LiEuF3 (space group R-3c)
functional: r2SCAN
total magnetic moment per atom: 1.40 μ_B/atom

LiAgRuF6 (space group C2/c)
functional: r2SCAN
remark: the magnetic order is undecided
total magnetic moment per atom: 0.00 μ_B/atom

HIO3 (space group P212121)
functional: r2SCAN+D4
total magnetic moment per atom: 0.00 μ_B/atom

KCdSb (space group P4/nmm)
functional: HSEsol
total magnetic moment per atom: 0.00 μ_B/atom

LaYCl3 (space group C2/m)
functional: HSEsol
total magnetic moment per atom: 0.00 μ_B/atom

Lu4B2O9 (space group P1)
functional: PBE0
total magnetic moment per atom: 0.00 μ_B/atom

PaPtSi (space group P-3m1)
functional: r2SCAN
total magnetic moment per atom: 0.00 μ_B/atom

YCoGeH2 (space group P63/mmc)
functional: r2SCAN+rVV10
remark: the magnetic order is undecided
total magnetic moment per atom: 0.06 μ_B/atom

Hf3Rh5 (space group Pbam)
functional: r2SCAN
total magnetic moment per atom: 0.00 μ_B/atom

Ba2Mn2CuGaP4 (space group P-4m2)
functional: r2SCAN
total magnetic moment per atom: 0.00 μ_B/atom

LiLuTe2 (space group P-3m1)
functional: r2SCAN+rVV10
total magnetic moment per atom: 0.00 μ_B/atom

ScMgH4 (space group P4/mmm)
functional: r2SCAN
total magnetic moment per atom: 0.00 μ_B/atom